Calculated properties

* Ag4Al3GaTe8 (space group Cm), -1.5% uniaxial strain along [001]: PBEsol calculated energy band gap 0.00 eV
* Au7Li (space group I4/mmm): r2SCAN formation energy per atom -0.18 eV per atom
* La4AsSe3 (space group R-3m): PET-OMat-S (machine-learned potential) formation energy per atom -1.91 eV per atom
* CaAg2SnSe4 (space group I-42m): HSE06 calculated direct band gap 1.605 eV, directionally averaged hole effective mass (harmonic mean) 0.469 m₀
* BeMnTe2 (space group I-42d): HSE06 effective mass of electrons 0.75 m₀
* InCuFe2S4 (space group I-42m): MACE-MPA-0 (machine-learned potential) Hill shear modulus 19.58 GPa, E_Hill 52.68 GPa, Poisson's ratio (Voigt–Reuss–Hill average) 0.345, polycrystalline longitudinal elastic wave velocity vl 4.394 km/s, transverse wave speed cT in a polycrystalline solid 2.136 km/s, Debye temperature (elastic) 262.2 K
* Nb2Ru3Co (space group R-3m), keeping the Nb2Fe3Co lattice: r2SCAN electronic density of states near the Fermi level (within about 0.2 eV) 1.053 states/eV per atom
* La2SnBr2 (space group R-3m), +1% biaxial strain in the (0001) plane: HSE06+D3 lattice strain perpendicular to the (0001) planes -0.928 %
* Au2GeS3 (space group Imm2): PBEsol volume 21.6 A^3/atom
* Sr4In2P (space group I41/amd): r2SCAN electronic density of states near the Fermi level (within about 0.4 eV) 0.538 states/eV per atom
* Ca2OsBiO6 (space group R-3), under biaxial strain of -3% in the (0001) plane: mBJ largest atomic spin magnetic moment 2.395 μB, median photon energy hν for optical transitions 6.229 eV
* Ti6Nb3FeRu2 (space group Cmmm): PET-OMat-S (machine-learned potential) formation energy per atom -0.29 eV per atom
* GaS (space group R-3m), -2% biaxial strain in the (10-10) plane: HSE06+D3 effective mass of electrons 0.49 m₀
* FeRh2Se4 (space group P-1): PET-OMat-S (machine-learned potential) formation energy per atom -0.32 eV per atom
* Ta3Co4Ge4 (space group Immm), keeping the Zr3Co4Ge4 lattice: PBEsol electronic density of states near the Fermi level (within about 0.4 eV) 0.665 states/eV per atom
* CaAg2Se4 (space group I41/a), at a pressure of 3 GPa: PBEsol electronic density of states near the Fermi level (within about 0.4 eV) 0.332 states/eV per atom
* α-BiFeO3: vdW-DF-C09 effective mass of electrons 4.01 m₀
* SrPd2SnP (space group I4mm): HSE06 electronic density of states near the Fermi level (within about 0.2 eV) 0.305 states/eV per atom
* W2MoSe4Te2 (space group P3m1), under biaxial strain of -0.75% in the (0001) plane: LDA effective mass of electrons 0.47 m₀
* Cu2HgSiSeS2Te (space group Cm), +1% [001] uniaxial strain: PBEsol calculated energy band gap 0.31 eV
* YAlCl6 (space group C2), under biaxial strain of -1% in the (001) plane: HSE06+BSE binding energy Eb of the lowest-energy direct exciton 1.403 eV, energy of the lowest optically active exciton 4.800 eV, n at 589 nm including e–h interaction 1.896
* Ti6Cd2P (space group P-62m): r2SCAN calculated energy band gap 0.00 eV
* TiZrSnS6 (space group R3): BEEF-vdW effective mass of electrons 0.83 m₀
* In4N3P (space group Cm), +1.6% biaxial strain in the (001) plane: r2SCAN cell length a 12.20 Å, length of lattice vector b 7.506 Å, unit-cell parameter c 8.788 Å, ρ_calc 6.087 g/cm³, average nearest-neighbour interatomic distance 2.231 Å, shortest P–X distance (X in the first shell) 2.447 Å